When the Mg$_{Hf}$-N$_{O}$ associate in HfO$_{2}$ (hafnium oxide) (Pca2$_{1}$, no. 29) (charge +2, spin 1/2, on the O site with 3 Hf at a mean 2.10 Å, about C1 symmetry, nucleus: Hf with 7 O at 2.08 to 2.28 Å, 3.02 Å from the atom with the most spin) is calculated with HSE (remark: the electron may be partly the host's own; the isotropic part lacks core polarization), the ¹⁷⁷Hf principal hyperfine coupling constant (smallest in magnitude) is 28.8 MHz, the ¹⁷⁷Hf HFC principal value A$_{ii}$ (second largest in magnitude) is 28.9 MHz and the ¹⁷⁷Hf principal hyperfine coupling constant (largest in magnitude) is 38.2 MHz.